Computed values

When CuC4N3 (space group C2/c) is calculated with r²SCAN+rVV10, the D_calc is 2.37 g/cm³, the energy relative to competing phases is 512 meV atom⁻¹ and the E_coh is 5.67 eV per atom.
We ran DFT-r2SCAN on TlSrHfTaO6 (space group R3) and found that its D_calc is 9.13 g/cm³ and its E_coh is 6.56 eV per atom.
When Cr3VO6 (space group R3) is calculated with r²SCAN+U, the D_calc is 5.12 g/cm³ and the energy relative to competing phases is 6 meV atom⁻¹.
When Li3MgTaO5 (space group P-1) is calculated with DFT-r2SCAN, the D_calc is 5.45 g/cm³, the energy relative to competing phases is -5 meV atom⁻¹ and the E_coh is 5.63 eV per atom.
We ran r²SCAN+rVV10 on Ta8CoTe (space group P4/nmm) and found that its D_calc is 14.73 g/cm³, its E_coh is 7.39 eV per atom and its density of states at the Fermi level is 0.82 per eV per atom.
We ran r²SCAN+rVV10 on ZnBe3ReN5 (space group Cc) and found that its D_calc is 6.27 g/cm³, its energy relative to competing phases is 30 meV atom⁻¹ and its E_coh is 5.20 eV per atom.
When Tl2MnTe2 (space group Ibam) is calculated with r²SCAN+rVV10, the D_calc is 7.19 g/cm³ and the E_coh is 3.06 eV per atom.
We ran DFT-PBE on K2ZnTe2 (space group Ibam) and found that its D_calc is 3.60 g/cm³, its energy relative to competing phases is -45 meV atom⁻¹ and its E_coh is 2.42 eV per atom.
We ran DFT-r2SCAN on Li4ZnIrO6 (space group C2) and found that its D_calc is 5.84 g/cm³ and its E_coh is 4.32 eV per atom.
Measurements on CuGaO2 (R-3m) find a density of 6.034 g/cm³ (X-ray). We ran DFT-r2SCAN on delafossite copper gallium oxide and found that its D_calc is 6.30 g/cm³, its energy relative to competing phases is -16 meV atom⁻¹ and its E_coh is 4.61 eV per atom.
We ran DFT-r2SCAN on yttrium oxyhydroxide (YO(OH)) (space group Pmn2_1) and found that its D_calc is 4.67 g/cm³, its energy relative to competing phases is 35 meV atom⁻¹ and its E_coh is 5.86 eV per atom.
When RaBa3Nb2O9 (space group P3) is calculated with DFT-PBEsol, the D_calc is 6.46 g/cm³.